| formula | system | functional | remark | initial-state O 1s binding energy relative to the average for oxygen in the defect-free film [eV] | change in the atom's initial-state O 1s binding energy on introducing the defect [eV] |
|---|---|---|---|---|---|
| low-density a-InGaZnO₄ model with ρ = 5.24 g·cm⁻³ | O atom (bonded to 2 In, 1 Ga and 1 Zn; 3.35 Å from the defect) at an O vacancy holding two H (charge +2; as one H on metal and a hydroxyl; the missing O was bonded to 2 Ga and 2 Zn; nearest metals Ga at 1.8 Å, Ga at 1.9 Å, Zn at 2.6 Å, Zn at 3.4 Å and Zn at 3.6 Å) | r2SCAN | not checked against measurements; a learned potential made the glass; includes a lasting rearrangement of the glass; without the cell's charged background, about 0.2 eV higher per unit of positive charge; with the core hole its sign may differ | 0.07 | 0.06 |